Calculated properties

With r2SCAN+rVV10, we obtain for polar orthorhombic (Pca21) ZrO2 with Y on 6.25% of the cation sites and H on 3.12% of the anion sites (stress-free, one quasi-random Zr30Y2O62H2 cell, lowest unconstrained path found for polarization reversal in 32 formula units) (remark: not checked against measurements; its saddle is one of uniform reversal) a transition-state energy for polarization switching, relative to the initial polar state of 37.9 meV per formula unit.
Calculations on an In atom (bonded to 5 O at 2.05 to 2.56 Å) in amorphous indium gallium oxide with an atomic In:Ga ratio of 1:1 (defect-free, quenched sample 5) with r2SCAN with semicore states (remark: such values missed their lab check, which had only other elements; a learned potential made the glass) yield a ¹¹⁵In quadrupolar coupling constant C_Q of -217 MHz.
With LAK on r2SCAN geometries, we obtain for an O atom (bonded to 3 In; 3.18 Å from the defect) at interstitial H (charge +1; as a hydroxyl; nearest metals In at 2.6 Å, In at 2.8 Å, In at 2.9 Å, In at 2.9 Å and In at 3.1 Å) in amorphous indium zinc oxide with an atomic In:Zn ratio of 5:1 (remark: such values missed their lab check; a learned potential made the glass) a ¹⁷O quadrupolar coupling constant C_Q of 4.42 MHz.
With PBE0-D3(BJ) on r2SCAN+rVV10 geometries, we obtain for the reaction Si-O + H2S → Si-SH + H-O of one molecule with one Si-O bond in porous organosilicate glass (SiCOH) with a CH3:Si ratio of 2:3 (Si₂₇C₁₈O₄₅H₅₄ model) (at one 1.63 Å bond picked for a low product, with the attacked Si bonded to 3 O and 1 C, and the leaving O to 2 Si at an angle of 151° to the bond) (remark: barely checked against measurements; the glass is a bond-switching model; probably about 0.2 eV too low, to judge by coupled cluster on molecules) an energy of the transition state with respect to the separated reactants (free molecule and glass) of 1.47 eV and a barrier to reaction from the molecule's energetically most favourable state beside the bond of 1.91 eV.
With r2SCAN with semicore states, we obtain for an O atom (bonded to 1 Ga and 3 Zn at 1.87 to 2.09 Å) in amorphous gallium zinc oxide with an atomic Ga:Zn ratio of 1:5 (defect-free, quenched sample 6) (remark: such values missed their lab check; a learned potential made the glass; the sign means little, as η is near 1) a ¹⁷O quadrupolar coupling constant C_Q of -3.15 MHz.
With r2SCAN+rVV10, we obtain for a surface Al atom (bonded to F and 3 N; 1.7 Å below the adsorbate-free surface's top heavy atom; one of 3 alike) beside intact adsorbed aniline on AlN(0001), with three F for every four top Al atoms (coverage 1.00 per nm²) (remark: the slab has an unscreened polarization field; a bond of the surface opens) a r(Al-F) of 1.66 angstrom, a minimum bond distance r_min(Al–N) of 1.90 angstrom and a length of the longest aluminum–nitrogen bond of 1.92 angstrom.
Calculations on the first-order saddle point of the gas-phase OAT reaction CoCl₂ + N₂O -> CoOCl₂ + N₂ (quartet path) with ωB97X-D3(BJ) yield an imaginary frequency ν‡ (absolute value) of 1048 cm^-1, a Hirshfeld fragment charge (first reactant) of -0.05 e and a Nα − Nβ on the first reactant fragment of 3.22.
Calculations on the gas-phase ligand exchange Sc(Me-amd)3 + BH3 → ScH(Me-amd)2 + BH2N(C(CH3)(NCH3))(CH3) (Me-amd: N,N'-dimethylacetamidinate) with ωB97X-D3(BJ) yield a TS entropy at 298 K and 1 bar relative to separated reactants (singlet pathway, step 2 of 2) of -162.2 J/(mol K) and a ZPE(TS) − ΣZPE(separated reactants) for step 2 of 2 on the singlet path of 10.2 kJ mol⁻¹.